DFT results

According to DFT-HSE06, Hf2TiSiO8 [I-4m2] has a theoretical minimum direct band gap of 5.681 eV.
According to DFT-PBEsol, BaLaTi2O6 [Fm-3m] has a density of states within about 0.2 eV of the Fermi energy of 0.245 states/eV per atom.
At the DFT-PBE level, Cu2ZnSnS4 [I-42m] (+1.6% equibiaxial strain in (100)) shows an E(ε) − E(0) of 2.434 meV/atom.
According to HSEsol, KBiHf2O6 [Amm2] has a theoretical bandgap of 5.0 eV.
At the DFT-PBE level, ordered Ge1.5Si1.5N4 [R3] shows an average electron effective mass of 0.38 mₑ.
According to DFT-PBE, Na3Cl2Br [P-6m2] has a lowest optical phonon frequency at Γ (imaginary shown as negative) of 53.55 1/cm.
At the HSE06@PBE level, ordered AlP0.5As0.5 [P-4m2] (-2.4% equibiaxial strain in (001)) shows a theoretical bandgap of 1.7 eV.
According to MACE-MPA-0 (machine-learned potential), Ta2VMn [P2/m] (remark: without LO-TO splitting) has a maximum zone-center phonon frequency (no LO-TO splitting) of 227 1/cm.